Simulation summary

- Ag3Hg2In3Te8 (P-4): TASK calculated excess of the least direct gap over the band gap in TASK 0.00 eV
- CMn4 (Pm-3m): r2SCAN bulk modulus 102 GPa
- BiMg2O6V (Cmcm): HSE06 calculated least direct gap 4.68 eV
- clinopyroxene CoGe2O6Sr: Boltzmann equation in r2SCAN+U (remark: without scattering by spins) ratio of the best direction's lattice thermal conductivity to the worst's at 300 K by the Boltzmann equation in r2SCAN+U 1.36, lattice thermal conductivity in r2SCAN+U at 300 K in the worst direction 4.17 W/(m K), mean lattice thermal conductivity at 300 K by the Boltzmann equation in r2SCAN+U 4.92 W/(m K)
- PtS-type OPt, (110) slab: r2SCAN work function 6.19 eV
- cubic Laves phase Co2Gd: r2SCAN, with independent particles film's extinction coefficient k at 193 nm 1.98, film's refractive index n at 193 nm 1.25, thickness for an optical density of 3 at 193 nm 56 nm
- scheelite GeHfO4: r2SCAN lattice thermal conductivity along a at 300 K by the Boltzmann equation in r2SCAN 13.82 W/(m K), lattice thermal conductivity along b at 300 K by the Boltzmann equation in r2SCAN 13.82 W/(m K), lattice thermal conductivity along c at 300 K by the Boltzmann equation in r2SCAN 9.72 W/(m K), free path beyond which half of the heat is carried at 300 K by the Boltzmann equation in r2SCAN 56.9 nm, mean lattice thermal conductivity with one isotope of each element at 300 K by the Boltzmann equation in r2SCAN 12.58 W/(m K), share of the heat-carrying phonons' scattering that is by four-phonon collisions at 300 K by the Boltzmann equation in r2SCAN 2.0 %
- InNaSe2 (R-3m): r2SCAN+rVV10 density 5.20 g/cm³, energy above competing phases -62 meV/atom, cohesive energy 3.30 eV/atom
- CsNbS5 (P21/c): r2SCANh, of the electrons alone, at long wavelengths birefringence 0.595, refractive index 2.216
- Hf9Cr4Fe (P63/mmc): r2SCAN bulk modulus 104 GPa
- SrPtSi (P213), (211) surface: r2SCAN+rVV10 surface energy 1.35 J/m2
- B2CrO6Y (R-3): r2SCAN bulk modulus 177 GPa
- CuAl2-type FeGe2, (112) slab: r2SCAN surface energy 1.17 J/m2
- AgCd2AlS4 (I-42m), temperature: 300, grain: 20, mass of: Cd, mass: 200.6: Boltzmann equation in the hybrid HSE06, with Cd's mass set to 200.6 mean lattice thermal conductivity at 300 K by the Boltzmann equation in HSE06, with one element's mass changed 2.94 W/(m K), lattice thermal conductivity in its best direction at 300 K by the Boltzmann equation in HSE06, with one element's mass changed 3.03 W/(m K), lattice thermal conductivity in its worst direction at 300 K by the Boltzmann equation in HSE06, with one element's mass changed 2.76 W/(m K), ratio of the best direction's lattice thermal conductivity to the worst's at 300 K by the Boltzmann equation in HSE06, with one element's mass changed 1.10, mean lattice thermal conductivity with one isotope of each element at 300 K by the Boltzmann equation in HSE06, with one element's mass changed 2.97 W/(m K), mean width of the phonons, as a share of their frequency, at 300 K by the Boltzmann equation in HSE06, with one element's mass changed 2.27 %
- FeGe2Mn3 (Amm2), (010) slab: r2SCAN surface energy 1.21 J/m2
- NiZnSn (F-43m): r2SCAN+rVV10, from the Fermi surface mean plasma frequency 8.10 eV